Calculated properties

With PBEsol, we obtain for a (11-20)-oriented surface of W2MoCrN4 in P-6m2 (7.0 Å slab) a specific surface energy of 2.61 J m-2.
Calculations on a (100)-oriented surface of BaCoTe2O8 in C2/m (12.7 Å slab) with PBEsol yield a specific surface energy of 0.20 J m-2.
With LDA, we obtain for the (100) surface of InGaAl3P5 in Imm2 (7.8 Å film) (remark: doubtful: it includes the strain energy of another functional's geometry) a specific surface energy of 0.98 J m-2.
Calculations on a (001)-oriented surface of KTaO3 in C2/c (10.5 Å slab) with HISS (remark: doubtful: it includes the strain energy of another functional's geometry) yield a specific surface energy of 0.65 J m-2.
Calculations on a (010)-oriented surface of BiSeI in Pnma (4.2 Å slab) with r²SCAN+D3(BJ) (remark: doubtful: it includes the strain energy of another functional's geometry) yield a specific surface energy of 0.29 J m-2.
Calculations on a (010)-oriented surface of Ga2SSeTe in Cm (3.9 Å slab) with MS1 (remark: doubtful: it includes the strain energy of another functional's geometry) yield a specific surface energy of 0.23 J m-2.
With PBEsol, we obtain for a (100)-oriented surface of CsNaTe in P4/nmm (10.5 Å slab) a specific surface energy of 0.28 J m-2.
With PBEsol, we obtain for a (010)-oriented surface of TaWMo2 in Immm (6.7 Å slab) a specific surface energy of 3.30 J m-2.